Calculated properties

monoclinic HfO₂ (space group P2₁/c, monoclinic), As_O defect, O sublattice position coordinated by 3 Hf atoms, mean separation 2.08 Å, total spin magnetization 0 μB (charge state +5), 1 μB (charge state +4), metastable state of the +4 defect
functional: HISS
remark: it has rearranged away from the named sites; one charge is never the lowest (negative U); the host also self-traps holes; such values missed their lab check
PL FWHM (0 K, hole capture, initial charge +4): 0.51 eV

diamond cubic Si (space group Fd-3m), C on Si's site next to a vacancy of Si, net spin 0 μB at charge 0 and 1 μB at charge -1
functional: HSE06 hybrid DFT
remark: the spin is unsure; may be a broken-symmetry spin state; such values missed their lab check
luminescence band width at 0 K for capture of an electron by the defect with charge 0: 0.15 eV
PL FWHM (0 K, hole capture, initial charge -1): 0.14 eV